Computed values

Within HSE06, ordered Sc$_{0.625}$Al$_{0.375}$N [P2/m, no. 10] is found to have a computed largest energy gap near the Fermi level of 1.492 eV and a computed energy separation between the highest filled and lowest empty states of 1.492 eV.
A neutral H interstitial in Cd5STe4 [Cm] (30-atom cell) was studied in HSE06, where its computed largest energy gap near the Fermi level equals 1.361 eV and its computed energy separation between the highest filled and lowest empty states equals 0.000 eV.
A neutral Mo vacancy (site 1 of 2) in TaMo2ReSe8 [Pmm2] (24-atom cell) was studied in MS-B86bl (remark: doubtful), where its net μ$_{spin}$ per cell equals 0.970 μ_B.
CoNi$_{6}$Ge [P$\bar{6}$m2, no. 187] (intermediate pair configuration) was studied in HSE06 (remark: doubtful: it includes the strain energy of another functional's geometry), where its pair interaction energy (negative = attractive) equals 0.419 eV.
Ir substituting for In in InTe [Fm-3m] (1 in 16) was studied in MS-B86bl (remark: doubtful: it includes the strain energy of another functional's geometry), where its substitutional energy equals 0.65 eV.
Ge substituting for Al (site 1 of 3) in Ru2Ni3PtAl6 [P4/mmm] (4.17% Ge) was studied in WC, where its DOS within ~0.4 eV of E$_{F}$ equals 0.393 states/eV per atom.
Within LDA, a (100)-oriented surface of YNbSi [I4/mmm, no. 139] (t$_{film}$ = 7.9 Å) is found to have a DOS within ~0.2 eV of E$_{F}$ of 1.196 states/eV per atom.
Within PBEsol, substitutional B on the Ge site (site 4 of 5) in ordered Sn$_{0.1}$Ge$_{0.9}$ [Cm, no. 8] (1 out of 27) is found to have a substitutional energy of 0.89 eV.
Within vdW-DF2, substitutional Ta on the Ti site (site 1 of 2) in TiCo$_{3}$ [C2/m, no. 12] (1 out of 9) is found to have a DOS within ~0.4 eV of E$_{F}$ of 1.504 states/eV per atom, a net μ$_{spin}$ per cell of 0.005 μ_B and a maximum site-projected spin moment of 0.015 μ_B.
Within HSE06, a (010)-oriented surface of MgZr$_{3}$Pt$_{2}$PdIn$_{2}$ [Amm2, no. 38] (t$_{film}$ = 19.6 Å) is found to have a DOS within ~0.2 eV of E$_{F}$ of 0.492 states/eV per atom.
Within r2SCAN, a (11$\bar{2}$0)-oriented surface of V$_{2}$NAs [P6$_{3}$/mmc, no. 194] (t$_{film}$ = 4.6 Å) is found to have an average distance from each atom to its closest neighbor of 2.057 angstrom, a geometric slab thickness excluding atomic radii of 3.736 angstrom and a shortest interatomic distance of 1.855 angstrom.
Within HSE06, a (100)-oriented surface of Ta$_{10}$W [C2/m, no. 12] (t$_{film}$ = 17.5 Å) is found to have a computed energy band gap of 0.00 eV.
Ti$_{4}$C$_{2}$AsP [P$\bar{6}$m2, no. 187] was studied in HSE06, where its DOS within ~0.2 eV of E$_{F}$ equals 0.494 states/eV per atom.
Within PBEsol, Y$_{5}$ScGa$_{2}$O$_{2}$ [Amm2, no. 38] is found to have a DOS within ~0.4 eV of E$_{F}$ of 0.721 states/eV per atom, a Hill-averaged shear modulus G$_{H}$ of 52.80 GPa, a VRH Young's modulus of 131.8 GPa, a highest Γ-point phonon frequency of the simulation cell of 356.2 cm-1, an alloy formation enthalpy from the Cmcm parent compounds Y$_{3}$GaO and Sc$_{3}$GaO of 9.116 meV atom⁻¹ and a polycrystalline Poisson's ratio ν (Hill average) of 0.248.
Within PBEsol+DMFT, a neutral Cr antisite on the Pt site in CrPt [P4/mmm, no. 123] (32-atom supercell) (remark: not the ground state) is found to have a maximum dynamically screened moment of a d shell in the paramagnetic state of 1.611 μ_B and a largest instantaneous d-shell magnetic moment of 2.608 μ_B.
Substitutional Ge on the Al site (site 2 of 3) in InAl$_{5}$As$_{6}$ [P$\bar{4}$m2, no. 115] (Ge doping level: 20%) was studied in HSE06, where its computed energy separation between the highest filled and lowest empty states equals 0.000 eV.